Simulation summary

When outward diffusion of H at the Mo(111) surface (1.9 H atoms/nm², from its most stable site up to 2.15 Å deep to that on the surface, no tunneling) is calculated with r2SCAN+rVV10 + harmonic transition-state theory on rescaled rev-vdW-DF2 geometries and vibrations (remark: the same calculation in rev-vdW-DF2 missed its lab check; run without spin, though it may be magnetic), the log10 of the rate constant in s⁻¹ (200 °C) is 9.1, the log10 of the rate constant in s⁻¹ (300 °C) is 9.8 and the log10 of the rate constant in s⁻¹ (400 °C) is 10.4.
When inward diffusion of F at the Cu(100) surface (1.7 F atoms/nm², from its most stable site on the surface to that 2.15 to 4.3 Å deep) is calculated with BEEF-vdW + harmonic transition-state theory on rescaled rev-vdW-DF2 geometries and vibrations (remark: not checked against measurements; has an imaginary mode, so a lower structure may lie near; a lower route may have been missed; the saddle leads to a state with a displaced host atom), the log10 of the rate constant in s⁻¹ (200 °C) is -18.6, the log10 of the rate constant in s⁻¹ (300 °C) is -13.2 and the log10 of the rate constant in s⁻¹ (400 °C) is -9.4.
When inward diffusion of H at the TiN(100) surface (1.4 × 10¹⁴ H atoms/cm², from the preferred subsurface site in the top 2.15 Å to the preferred site 2.15–4.3 Å deep, tunneling not included) is calculated with rev-vdW-DF2 + harmonic transition-state theory (remark: not checked against measurements), the log10 of the rate constant in s⁻¹ (200 °C) is 2.4, the log10 of the rate constant in s⁻¹ (300 °C) is 4.3 and the log10 of the rate constant in s⁻¹ (400 °C) is 5.7.
When inward diffusion of B at the Co/Si-terminated CoSi2(110) surface (1.2 B atoms/nm², from its most stable site up to 2.15 Å deep to that 2.15 to 4.3 Å deep) is calculated with r2SCAN+rVV10 + harmonic transition-state theory on rescaled rev-vdW-DF2 geometries and vibrations (remark: not checked against measurements; a host atom moved far off its site; a lower route may have been missed; the saddle leads to a state with a displaced host atom), the log10 of the rate constant in s⁻¹ (200 °C) is -5.6, the log10 of the rate constant in s⁻¹ (300 °C) is -2.4 and the log10 of the rate constant in s⁻¹ (400 °C) is -0.1.
We ran BEEF-vdW + harmonic transition-state theory on rescaled rev-vdW-DF2 geometries and vibrations on outward diffusion of N at the ferromagnetic Ni(111) surface (2.1 N atoms/nm², from its most stable site up to 2.15 Å deep to that on the surface) (remark: the same calculation in rev-vdW-DF2 missed its lab check) and found that its log10 of the rate constant in s⁻¹ (200 °C) is 8.2, its log10 of the rate constant in s⁻¹ (300 °C) is 9.1 and its log10 of the rate constant in s⁻¹ (400 °C) is 9.7.
We ran BEEF-vdW + harmonic transition-state theory on rescaled rev-vdW-DF2 geometries and vibrations on hydrogen ingress at the (0001) face of titanium (H coverage 1.9 atoms/nm², from the most stable surface site to the most stable subsurface site up to 2.15 Å deep, tunneling neglected) (remark: the same calculation in rev-vdW-DF2 missed its lab check; magnetic, but relaxed without spin) and found that its log10 of the rate constant in s⁻¹ (200 °C) is 1.9, its log10 of the rate constant in s⁻¹ (300 °C) is 3.9 and its log10 of the rate constant in s⁻¹ (400 °C) is 5.3.
We ran RPBE + harmonic transition-state theory on rescaled rev-vdW-DF2 geometries and vibrations on oxygen ingress at the (10$\bar{1}$1) face of ruthenium (O overlayer of areal density 4.5 nm⁻² (3 atoms per cell), most weakly held atom penetrating from its optimal site on the surface to its optimal site no more than 2.15 Å beneath it, remainder left adsorbed) (remark: not checked against measurements) and found that its log10 of the rate constant in s⁻¹ (200 °C) is -20.3, its log10 of the rate constant in s⁻¹ (300 °C) is -14.5 and its log10 of the rate constant in s⁻¹ (400 °C) is -10.5.
When outward diffusion of B at the Al/Ru-terminated RuAl(110) surface (1.3 B atoms/nm², from its most stable site up to 2.15 Å deep to that on the surface) is calculated with RPBE + harmonic transition-state theory on rescaled rev-vdW-DF2 geometries and vibrations (remark: not checked against measurements), the log10 of the rate constant in s⁻¹ (200 °C) is 9.9, the log10 of the rate constant in s⁻¹ (300 °C) is 10.5 and the log10 of the rate constant in s⁻¹ (400 °C) is 10.9.